| compound | symmetry | case | theory | remark | result |
|---|---|---|---|---|---|
| one Au adatom on free-standing monolayer 1H-MoS₂ with one Mo replaced by Nb | - | - | RPBE on r²SCAN+rVV10 geometries | the same calculation in r2SCAN+rVV10 missed its lab check | E_bind at the most favourable binding site, free-atom reference, positive when bound 1.11 eV; energy at the penetration transition state, referenced to the free atom 5.67 eV; energy of the most strongly bound site measured from the adatom state on the pristine sheet -0.78 eV; energy of the penetration transition state referenced to the adatom on the pristine sheet 6.00 eV |
| Ir single atom on a free-standing 1H-MoSe₂ monolayer with a single O-for-Se substitution in the top Se layer | - | - | RPBE on r²SCAN+rVV10 geometries | the same calculation in r2SCAN+rVV10 missed its lab check | E_bind at the most favourable binding site, free-atom reference, positive when bound 2.47 eV; energy at the penetration transition state, referenced to the free atom -0.82 eV; energy of the most strongly bound site measured from the adatom state on the pristine sheet -0.28 eV; energy of the penetration transition state referenced to the adatom on the pristine sheet 1.37 eV |
| one Li atom on a free-standing 1H-WS₂ monolayer with an S tetravacancy, two adjacent sites vacant in both the top and bottom faces | - | - | HSE06+rVV10 on r²SCAN+rVV10 geometries | the same calculation in r2SCAN+rVV10 missed its lab check | E_bind at the most favourable binding site, free-atom reference, positive when bound 2.89 eV; energy of the most strongly bound site measured from the adatom state on the pristine sheet -1.46 eV |
| Cu (copper) | Fm3̄m, No. 225 | C-N interstitial pair, separated by 3.75 Å, 1 host atom adjacent to both, 6 Cu around C, 6 Cu around N, 108-site supercell | PBEsol on rescaled r²SCAN geometries | not checked against measurements | binding energy (positive for attraction) 0.122 eV |